First-principles data

HSE06-D3(BJ)//r²SCAN+rVV10 predicts that a neutral P atom on N's site in H-covered AlN(0001) (H atop 3 of 4 outermost atoms, 1.00 nm² lateral cell) (remark: r2SCAN+rVV10 missed its lab check) has a segregation energy from the sixth atomic layer to the fourth atomic layer (negative if favourable) of -0.49 eV.